Relaxed structures from a DFT study of C2H5 adsorbed on Ru(0001) precovered with 3.1 Me-amd per nm²

They can include metastable forms and reference structures, such as a clean host or a free molecule. Learned potentials proposed many of the starting structures, and made any amorphous part.

A slab (C22H50N10Ru100), relaxed in rev-vdW-DF2 with the first 50 atoms held:
182
Lattice="13.5531 0 0 -6.7765 11.7373 0 0 0 25" pbc="T T F"
Ru 0 1.565 6
Ru 2.711 1.565 6
Ru 5.421 1.565 6
Ru 8.132 1.565 6
Ru 10.842 1.565 6
Ru -1.355 3.912 6
Ru 1.355 3.912 6
Ru 4.066 3.912 6
Ru 6.777 3.912 6
Ru 9.487 3.912 6
Ru -2.711 6.26 6
Ru 0 6.26 6
Ru 2.711 6.26 6
Ru 5.421 6.26 6
Ru 8.132 6.26 6
Ru -4.066 8.607 6
Ru -1.355 8.607 6
Ru 1.355 8.607 6
Ru 4.066 8.607 6
Ru 6.776 8.607 6
Ru -5.421 10.955 6
Ru -2.711 10.955 6
Ru 0 10.955 6
Ru 2.711 10.955 6
Ru 5.421 10.955 6
Ru 1.355 0.782 8.138
Ru 4.066 0.782 8.138
Ru 6.777 0.782 8.138
Ru 9.487 0.782 8.138
Ru 12.198 0.782 8.138
Ru 0 3.13 8.138
Ru 2.711 3.13 8.138
Ru 5.421 3.13 8.138
Ru 8.132 3.13 8.138
Ru 10.843 3.13 8.138
Ru -1.355 5.477 8.138
Ru 1.355 5.477 8.138
Ru 4.066 5.477 8.138
Ru 6.777 5.477 8.138
Ru 9.487 5.477 8.138
Ru -2.711 7.825 8.138
Ru 0 7.825 8.138
Ru 2.711 7.825 8.138
Ru 5.421 7.825 8.138
Ru 8.132 7.825 8.138
Ru -4.066 10.172 8.138
Ru -1.355 10.172 8.138
Ru 1.355 10.172 8.138
Ru 4.066 10.172 8.138
Ru 6.777 10.172 8.138
Ru -0.003 1.555 10.275
Ru 2.716 1.567 10.281
Ru 5.429 1.576 10.299
Ru 8.128 1.558 10.281
Ru 10.846 1.56 10.277
Ru -1.356 3.905 10.252
Ru 1.355 3.903 10.27
Ru 4.061 3.917 10.298
Ru 6.778 3.905 10.263
Ru 9.48 3.919 10.283
Ru 5.421 6.245 10.274
Ru -2.723 6.257 10.28
Ru -0.011 6.261 10.261
Ru 2.712 6.253 10.271
Ru 8.141 6.259 10.284
Ru -4.065 8.601 10.27
Ru -1.355 8.606 10.271
Ru 1.363 8.617 10.277
Ru 4.059 8.619 10.257
Ru 6.783 8.614 10.278
Ru -5.431 10.954 10.27
Ru -2.709 10.956 10.263
Ru 0.005 10.969 10.278
Ru 2.707 10.958 10.257
Ru 5.427 10.954 10.295
Ru 1.359 0.792 12.305
Ru 9.488 0.794 12.316
Ru -0.027 3.131 12.303
Ru 8.152 3.124 12.315
Ru 10.839 3.107 12.313
Ru -1.349 5.448 12.295
Ru 6.809 5.483 12.313
Ru 0 7.829 12.295
Ru 2.731 7.8 12.337
Ru 5.46 7.825 12.289
Ru 8.113 7.826 12.318
Ru -1.359 10.145 12.294
Ru -4.064 10.154 12.293
Ru 4.046 10.168 12.318
Ru 4.094 0.741 12.365
Ru 6.775 0.804 12.435
Ru 12.211 0.771 12.425
Ru 2.702 3.117 12.396
Ru 5.393 3.193 12.389
Ru 1.302 5.492 12.362
Ru 4.017 5.537 12.369
Ru 9.505 5.486 12.436
Ru -2.701 7.821 12.401
Ru 1.379 10.141 12.397
Ru 6.784 10.172 12.419
N 3.428 6.61 14.268
N 4.25 0.422 14.432
N 5.114 3.572 14.434
N 1.248 5.821 14.433
H 5.416 7.355 14.353
N 12.379 0.601 14.52
N 6.53 0.817 14.546
N 2.839 3.142 14.486
N 9.869 5.605 14.527
N -2.716 7.722 14.497
C 1.557 9.738 14.512
N 6.704 10.285 14.518
H 2.163 0.473 14.584
H 0.759 3.037 14.645
H 6.55 5.109 14.594
H -0.767 5.253 14.559
H 7.917 8.576 14.642
H -1.741 9.572 14.558
H 3.754 9.717 14.558
H -3.924 10.581 14.575
H 11.705 2.57 14.657
H 9.348 3.592 14.697
H 1.368 8.669 14.71
H 8.539 1.325 14.774
H 7.155 3.477 14.885
C 2.32 6.319 15.023
C 4.569 7.115 15.036
H 0.712 10.285 14.957
C -3.755 11.62 14.956
C 5.379 0.498 15.149
C 3.991 3.358 15.127
C 6.29 4.126 15.063
C 2.892 10.166 15.111
H 3.036 11.253 15.063
C 0.009 5.722 15.196
C -3.199 6.675 15.173
C 6.119 11.294 15.179
C 11.833 1.696 15.315
C 1.646 2.944 15.295
C -2.105 8.801 15.261
C 7.344 9.239 15.314
C 7.679 1.068 15.412
C 9.574 4.442 15.357
H -0.352 6.714 15.507
H 4.338 8.026 15.606
H 10.84 1.453 15.741
H 4.974 6.35 15.723
H 1.6 1.943 15.763
H -1.228 8.467 15.848
H 6.617 8.606 15.855
H 7.955 0.195 16.026
H 10.434 4.156 15.99
H 8.706 4.603 16.023
H -2.812 9.293 15.952
H 7.508 1.914 16.103
H -1.05 1.998 16.142
H 1.557 3.689 16.102
H 6.192 4.316 16.147
H 0.102 5.085 16.095
H -5.499 9.648 16.057
H -3.824 11.578 16.059
H 3.023 9.855 16.173
C 2.285 6.654 16.497
C 5.408 0.207 16.635
C 3.999 3.333 16.643
H 1.908 7.684 16.635
C -3.185 6.666 16.688
C 6.035 11.253 16.692
H -0.779 11.031 16.826
H 3.361 2.517 17.008
H 5.002 3.171 17.048
H 1.611 5.985 17.043
H 3.273 6.603 16.965
H 11.898 0.004 17.051
H 4.415 0.066 17.07
H 3.606 4.267 17.075
H -2.384 6.013 17.076
H 9.42 6.274 17.083
H -3.031 7.664 17.108
H 6.031 10.223 17.064
H 0.117 0.033 17.156
H 5.901 1.021 17.183

A slab (C22H50N10Ru100), relaxed in rev-vdW-DF2 with the first 50 atoms held:
182
Lattice="13.5531 0 0 -6.7765 11.7373 0 0 0 25" pbc="T T F"
Ru 0 1.565 6
Ru 2.711 1.565 6
Ru 5.421 1.565 6
Ru 8.132 1.565 6
Ru 10.842 1.565 6
Ru -1.355 3.912 6
Ru 1.355 3.912 6
Ru 4.066 3.912 6
Ru 6.777 3.912 6
Ru 9.487 3.912 6
Ru -2.711 6.26 6
Ru 0 6.26 6
Ru 2.711 6.26 6
Ru 5.421 6.26 6
Ru 8.132 6.26 6
Ru -4.066 8.607 6
Ru -1.355 8.607 6
Ru 1.355 8.607 6
Ru 4.066 8.607 6
Ru 6.776 8.607 6
Ru -5.421 10.955 6
Ru -2.711 10.955 6
Ru 0 10.955 6
Ru 2.711 10.955 6
Ru 5.421 10.955 6
Ru 1.355 0.782 8.138
Ru 4.066 0.782 8.138
Ru 6.777 0.782 8.138
Ru 9.487 0.782 8.138
Ru 12.198 0.782 8.138
Ru 0 3.13 8.138
Ru 2.711 3.13 8.138
Ru 5.421 3.13 8.138
Ru 8.132 3.13 8.138
Ru 10.843 3.13 8.138
Ru -1.355 5.477 8.138
Ru 1.355 5.477 8.138
Ru 4.066 5.477 8.138
Ru 6.777 5.477 8.138
Ru 9.487 5.477 8.138
Ru -2.711 7.825 8.138
Ru 0 7.825 8.138
Ru 2.711 7.825 8.138
Ru 5.421 7.825 8.138
Ru 8.132 7.825 8.138
Ru -4.066 10.172 8.138
Ru -1.355 10.172 8.138
Ru 1.355 10.172 8.138
Ru 4.066 10.172 8.138
Ru 6.777 10.172 8.138
Ru 0.002 1.562 10.265
Ru 2.718 1.572 10.281
Ru 5.418 1.57 10.268
Ru 8.14 1.561 10.273
Ru 10.84 1.553 10.291
Ru -1.359 3.915 10.268
Ru 1.364 3.915 10.266
Ru 4.069 3.922 10.274
Ru 6.779 3.918 10.259
Ru 9.493 3.917 10.273
Ru -2.712 6.24 10.281
Ru -0.01 6.245 10.274
Ru 2.719 6.256 10.282
Ru 5.419 6.266 10.283
Ru 8.14 6.258 10.279
Ru -4.085 8.614 10.258
Ru -1.358 8.606 10.252
Ru 1.356 8.618 10.252
Ru 4.066 8.613 10.278
Ru 6.776 8.617 10.282
Ru -0.005 10.948 10.266
Ru 5.418 10.945 10.307
Ru -5.428 10.95 10.292
Ru -2.719 10.961 10.272
Ru 2.708 10.958 10.285
Ru 1.38 0.804 12.301
Ru 6.788 0.78 12.299
Ru 0.005 3.142 12.286
Ru 5.475 3.121 12.306
Ru 8.104 3.126 12.307
Ru 10.838 3.112 12.311
Ru 1.339 5.466 12.307
Ru 6.795 5.485 12.314
Ru -2.732 7.809 12.273
Ru 0.004 7.827 12.306
Ru 2.714 7.815 12.316
Ru 5.442 7.819 12.32
Ru 8.106 7.819 12.317
Ru -1.413 10.164 12.335
Ru 4.112 0.782 12.394
Ru 9.466 0.771 12.398
Ru 12.251 0.804 12.379
Ru 2.713 3.163 12.39
Ru -1.354 5.456 12.408
Ru 4.09 5.466 12.421
Ru 9.498 5.462 12.426
Ru 1.307 10.097 12.371
Ru -4.024 10.182 12.366
Ru 4.025 10.175 12.417
Ru 6.784 10.191 12.427
H 0.298 7.93 14.148
C 1.051 8.826 14.126
H -3.192 7.922 14.227
N -2.769 10.022 14.237
H 2.007 8.29 14.379
N 4.368 0.567 14.474
N 9.403 0.606 14.487
N 12.514 0.849 14.457
H 1.255 1.859 14.516
H 11.163 2.438 14.547
N 2.616 3.433 14.473
N 4.14 5.184 14.511
N 9.731 5.388 14.521
N -1.496 5.507 14.509
N 3.784 10.326 14.507
N 6.876 10.559 14.505
H 8.206 2.325 14.557
H 0.592 5.383 14.636
H 5.046 2.54 14.685
H 7.7 4.936 14.665
H 5.74 6.516 14.693
H 4.922 8.592 14.685
H 7.875 8.735 14.688
C -2.79 8.718 14.908
C -2.539 11.117 15.037
C 12.01 2.033 15.132
C 6.437 11.665 15.126
C 1.799 2.502 15.228
H -0.795 2.839 15.191
C 3.316 4.348 15.153
C -2.659 5.489 15.176
H -0.449 9.921 15.212
C 3.21 11.34 15.159
C 4.946 1.629 15.292
C 8.72 1.64 15.255
C 8.509 5.307 15.315
C -0.272 5.575 15.298
C 5.061 5.947 15.346
H -1.799 8.402 15.269
C 4.289 9.23 15.316
C 0.596 9.632 15.346
C 7.588 9.588 15.323
H 1.162 10.563 15.447
H 5.955 1.345 15.634
H 8.193 6.298 15.698
H 3.468 8.6 15.715
H -3.507 8.675 15.747
H -0.114 6.569 15.761
H -5.045 10.012 15.761
H 7.94 1.221 15.918
H 2.401 1.84 15.875
H 9.405 2.251 15.873
H 1.049 3.005 15.861
H 5.68 5.283 15.978
H 4.544 6.662 16.009
H 11.624 1.828 16.148
H -0.244 4.82 16.105
H 4.341 1.865 16.185
H 8.596 4.607 16.166
H 6.967 9.192 16.151
H 4.895 9.563 16.175
H 0.689 9.06 16.294
C -2.384 10.992 16.536
C 0.031 0.12 16.584
H 1.127 0.096 16.691
C 3.208 4.456 16.66
C -2.656 5.599 16.689
C 3.214 11.323 16.677
H -1.371 11.293 16.846
H -2.559 9.979 16.906
H -0.321 1.073 16.988
H 3.006 5.498 16.952
H -1.803 6.187 17.045
H -3.085 11.673 17.046
H 9.388 0.389 17.108
H 2.416 3.827 17.074
H 4.155 4.17 17.146
H 9.983 6.08 17.057
H 2.828 10.368 17.062
H 4.238 11.433 17.061
H -2.592 4.604 17.164
H 6.42 11.045 17.217

A slab (C22H50N10Ru100), relaxed in rev-vdW-DF2 with the first 50 atoms held:
182
Lattice="13.5531 0 0 -6.7765 11.7373 0 0 0 25" pbc="T T F"
Ru 0 1.565 6
Ru 2.711 1.565 6
Ru 5.421 1.565 6
Ru 8.132 1.565 6
Ru 10.842 1.565 6
Ru -1.355 3.912 6
Ru 1.355 3.912 6
Ru 4.066 3.912 6
Ru 6.777 3.912 6
Ru 9.487 3.912 6
Ru -2.711 6.26 6
Ru 0 6.26 6
Ru 2.711 6.26 6
Ru 5.421 6.26 6
Ru 8.132 6.26 6
Ru -4.066 8.607 6
Ru -1.355 8.607 6
Ru 1.355 8.607 6
Ru 4.066 8.607 6
Ru 6.776 8.607 6
Ru -5.421 10.955 6
Ru -2.711 10.955 6
Ru 0 10.955 6
Ru 2.711 10.955 6
Ru 5.421 10.955 6
Ru 1.355 0.782 8.138
Ru 4.066 0.782 8.138
Ru 6.777 0.782 8.138
Ru 9.487 0.782 8.138
Ru 12.198 0.782 8.138
Ru 0 3.13 8.138
Ru 2.711 3.13 8.138
Ru 5.421 3.13 8.138
Ru 8.132 3.13 8.138
Ru 10.843 3.13 8.138
Ru -1.355 5.477 8.138
Ru 1.355 5.477 8.138
Ru 4.066 5.477 8.138
Ru 6.777 5.477 8.138
Ru 9.487 5.477 8.138
Ru -2.711 7.825 8.138
Ru 0 7.825 8.138
Ru 2.711 7.825 8.138
Ru 5.421 7.825 8.138
Ru 8.132 7.825 8.138
Ru -4.066 10.172 8.138
Ru -1.355 10.172 8.138
Ru 1.355 10.172 8.138
Ru 4.066 10.172 8.138
Ru 6.777 10.172 8.138
Ru -0.008 1.558 10.272
Ru 2.71 1.565 10.27
Ru 5.429 1.572 10.292
Ru 8.13 1.56 10.282
Ru 10.844 1.562 10.278
Ru -1.359 3.905 10.251
Ru 1.351 3.912 10.268
Ru 4.065 3.913 10.278
Ru 6.78 3.897 10.253
Ru 9.482 3.922 10.28
Ru -2.719 6.263 10.283
Ru -0.001 6.262 10.273
Ru 2.718 6.253 10.289
Ru 5.41 6.271 10.265
Ru 8.153 6.264 10.282
Ru -4.066 8.603 10.269
Ru -1.35 8.61 10.281
Ru 1.366 8.604 10.276
Ru 4.061 8.618 10.269
Ru 6.777 8.612 10.278
Ru -5.434 10.956 10.266
Ru -2.71 10.957 10.262
Ru 0.006 10.968 10.285
Ru 2.701 10.951 10.26
Ru 5.422 10.957 10.295
Ru 1.352 0.799 12.297
Ru 9.481 0.799 12.313
Ru -0.028 3.131 12.298
Ru 8.159 3.127 12.313
Ru 10.835 3.115 12.316
Ru -1.352 5.445 12.297
Ru 6.812 5.497 12.287
Ru -0.002 7.823 12.314
Ru 5.445 7.829 12.302
Ru 8.107 7.838 12.315
Ru -4.071 10.158 12.291
Ru -1.365 10.163 12.302
Ru 4.038 10.167 12.319
Ru 4.075 0.761 12.358
Ru 6.754 0.827 12.436
Ru 12.204 0.778 12.421
Ru 2.678 3.137 12.381
Ru 5.402 3.181 12.36
Ru 4.108 5.44 12.362
Ru 1.295 5.505 12.378
Ru 9.514 5.497 12.432
Ru -2.706 7.835 12.396
Ru 2.758 7.775 12.4
Ru 1.356 10.158 12.394
Ru 6.774 10.173 12.416
N 4.86 4.296 14.224
H 6.623 5.521 14.323
N 4.167 0.496 14.428
N 0.995 6.048 14.417
N 12.368 0.622 14.522
N 6.408 1.055 14.548
N 2.782 3.295 14.467
H -0.868 5.064 14.484
N 9.746 5.695 14.529
N 2.97 7.254 14.458
N -2.739 7.762 14.493
H -1.81 9.638 14.536
C 1.426 10.066 14.54
N 6.684 10.298 14.518
H -3.923 10.583 14.547
H 2.075 0.434 14.594
H 5.018 7.683 14.552
H 7.913 8.603 14.64
H 3.62 10.123 14.581
H 11.674 2.587 14.655
H 0.775 2.79 14.705
H 8.89 3.807 14.697
H 8.363 1.735 14.778
C 6.024 4.809 14.948
H 1.276 9.024 14.854
H 0.573 10.647 14.915
C -3.807 11.622 14.948
H 2.853 11.685 14.86
C 3.878 3.76 15.022
C -0.211 5.668 15.146
C 1.94 6.705 15.107
C 2.742 10.61 15.069
C 5.273 0.68 15.155
C -3.269 6.738 15.174
C 4.146 7.613 15.236
C -2.096 8.835 15.241
C 6.106 11.312 15.179
C 11.832 1.72 15.32
C 1.669 2.934 15.333
H 6.698 4.002 15.256
C 7.321 9.249 15.312
C 7.517 1.44 15.415
C 9.328 4.569 15.355
H -0.781 6.543 15.484
H -1.159 8.511 15.736
H 4.059 8.586 15.744
H 10.854 1.473 15.777
H 5.753 5.415 15.83
H 6.591 8.598 15.829
H 1.844 1.994 15.883
H 10.183 4.096 15.877
H -0.002 5.033 16.026
H 4.391 6.848 15.991
H -2.754 9.288 16.002
H -3.862 11.548 16.049
H 7.855 0.621 16.073
H -1.033 2.039 16.125
H 7.265 2.301 16.064
H 1.456 3.723 16.071
H 8.577 4.849 16.116
H -5.539 9.655 16.072
H 2.88 10.464 16.166
C 4.07 3.722 16.52
C 1.785 6.863 16.605
C 5.295 0.44 16.65
C -3.266 6.726 16.689
C 6.033 11.272 16.693
H 5.106 3.471 16.776
H 0.818 7.345 16.821
H -0.899 11.267 16.873
H 3.415 2.978 16.987
H 3.851 4.701 16.98
H 2.57 7.491 17.037
H 0.133 0.03 17.149
H 11.913 0.046 17.061
H 4.298 0.322 17.084
H -2.784 5.813 17.073
H 1.779 5.894 17.129
H 9.254 6.726 17.076
H -2.745 7.585 17.119
H 6.007 10.242 17.064
H 5.789 1.267 17.177

A slab (C22H50N10Ru100), relaxed in rev-vdW-DF2 with the first 50 atoms held:
182
Lattice="13.5531 0 0 -6.7765 11.7373 0 0 0 25" pbc="T T F"
Ru 0 1.565 6
Ru 2.711 1.565 6
Ru 5.421 1.565 6
Ru 8.132 1.565 6
Ru 10.842 1.565 6
Ru -1.355 3.912 6
Ru 1.355 3.912 6
Ru 4.066 3.912 6
Ru 6.777 3.912 6
Ru 9.487 3.912 6
Ru -2.711 6.26 6
Ru 0 6.26 6
Ru 2.711 6.26 6
Ru 5.421 6.26 6
Ru 8.132 6.26 6
Ru -4.066 8.607 6
Ru -1.355 8.607 6
Ru 1.355 8.607 6
Ru 4.066 8.607 6
Ru 6.776 8.607 6
Ru -5.421 10.955 6
Ru -2.711 10.955 6
Ru 0 10.955 6
Ru 2.711 10.955 6
Ru 5.421 10.955 6
Ru 1.355 0.782 8.138
Ru 4.066 0.782 8.138
Ru 6.777 0.782 8.138
Ru 9.487 0.782 8.138
Ru 12.198 0.782 8.138
Ru 0 3.13 8.138
Ru 2.711 3.13 8.138
Ru 5.421 3.13 8.138
Ru 8.132 3.13 8.138
Ru 10.843 3.13 8.138
Ru -1.355 5.477 8.138
Ru 1.355 5.477 8.138
Ru 4.066 5.477 8.138
Ru 6.777 5.477 8.138
Ru 9.487 5.477 8.138
Ru -2.711 7.825 8.138
Ru 0 7.825 8.138
Ru 2.711 7.825 8.138
Ru 5.421 7.825 8.138
Ru 8.132 7.825 8.138
Ru -4.066 10.172 8.138
Ru -1.355 10.172 8.138
Ru 1.355 10.172 8.138
Ru 4.066 10.172 8.138
Ru 6.777 10.172 8.138
Ru 2.721 10.956 10.234
Ru -0.007 1.556 10.269
Ru 2.712 1.557 10.275
Ru 5.418 1.567 10.295
Ru 8.134 1.552 10.272
Ru 10.844 1.559 10.273
Ru -1.361 3.907 10.257
Ru 1.349 3.921 10.271
Ru 4.063 3.912 10.274
Ru 6.772 3.897 10.258
Ru 9.479 3.919 10.277
Ru -2.721 6.261 10.283
Ru -0.002 6.263 10.29
Ru 2.711 6.256 10.291
Ru 5.41 6.268 10.265
Ru 8.145 6.258 10.279
Ru -4.065 8.603 10.268
Ru -1.369 8.601 10.275
Ru 1.37 8.612 10.277
Ru 4.06 8.622 10.267
Ru 6.776 8.607 10.278
Ru -5.429 10.952 10.27
Ru -2.716 10.962 10.284
Ru 0.015 10.968 10.274
Ru 5.425 10.956 10.285
Ru 1.363 0.772 12.302
Ru 9.486 0.757 12.312
Ru -0.034 3.136 12.3
Ru 2.677 3.137 12.35
Ru 8.145 3.123 12.302
Ru 10.831 3.102 12.303
Ru -1.36 5.445 12.306
Ru 6.806 5.494 12.293
Ru -0.006 7.848 12.314
Ru 5.433 7.82 12.301
Ru 8.107 7.829 12.317
Ru -4.091 10.174 12.303
Ru -1.349 10.182 12.301
Ru 4.006 10.178 12.313
Ru 4.058 0.758 12.421
Ru 6.768 0.828 12.399
Ru 12.202 0.761 12.424
Ru 5.381 3.179 12.368
Ru 4.108 5.438 12.363
Ru 1.301 5.52 12.405
Ru 9.509 5.465 12.427
Ru -2.75 7.815 12.408
Ru 2.757 7.792 12.404
Ru 1.334 10.147 12.384
Ru 6.774 10.16 12.404
C 0.236 9.55 14.127
H -0.78 10.055 14.223
N 4.761 4.287 14.259
H -0.02 8.446 14.264
N 2.665 3.306 14.419
H 6.673 5.237 14.381
N 4.284 0.603 14.534
N 12.358 0.567 14.516
N 6.549 1.083 14.463
H 0.6 3.494 14.544
H -0.84 5.114 14.542
N 9.87 5.504 14.514
N 1.062 6.019 14.481
N 2.912 7.409 14.472
N -3.007 7.718 14.501
N 6.657 10.243 14.502
H 7.831 2.706 14.555
H 9.71 3.437 14.612
H 4.972 7.741 14.556
H 7.947 8.6 14.633
H -2.768 9.776 14.623
H 2.268 0.079 14.734
H 11.774 2.554 14.683
H 8.605 1.173 14.991
H 1.198 1.901 14.998
C 3.704 3.83 15.024
C 5.866 4.851 15.044
C 7.664 1.747 15.094
C 1.421 2.974 15.08
C 1.952 6.773 15.147
C 4.057 7.983 15.145
C 5.446 0.796 15.164
C -0.183 5.728 15.19
C -3.376 6.623 15.172
H 4.005 9.088 15.186
C 6.06 11.239 15.167
C 11.823 1.657 15.319
C 9.726 4.29 15.304
C -2.782 8.91 15.297
C 7.3 9.202 15.294
C 3.132 0.307 15.379
H -0.739 6.649 15.44
C 0.987 9.962 15.402
H 1.178 11.039 15.403
H 1.953 9.452 15.462
H 10.797 1.448 15.68
H 6.352 4.094 15.685
H 5.553 5.704 15.67
H 6.582 8.505 15.765
H -1.811 8.88 15.832
H 8.786 4.272 15.888
H 2.877 1.161 16.027
H 10.573 4.139 15.998
H -3.571 9.073 16.047
H -3.49 11.178 16.041
H 1.365 3.281 16.138
H -0.031 5.152 16.123
H 7.938 9.626 16.09
H -1.095 1.899 16.192
H 7.502 2.007 16.155
H 4.223 7.584 16.162
H 0.408 9.717 16.316
C 3.797 3.957 16.525
C 1.772 6.949 16.641
C 5.507 0.6 16.667
C -3.463 6.688 16.685
C 5.913 11.161 16.674
H 3.812 5.014 16.831
H 0.817 7.463 16.834
H 4.735 3.513 16.888
H -1.645 11.331 16.912
H 2.969 3.461 17.04
H 9.253 7.343 16.983
H 5.921 10.123 17.024
H 4.968 11.617 16.998
H 6.526 0.665 17.057
H 9.919 5.711 17.14
H -2.55 7.118 17.125
H 2.56 7.556 17.095
H 4.872 1.312 17.214
H 1.722 5.982 17.163
H 6.731 11.693 17.191
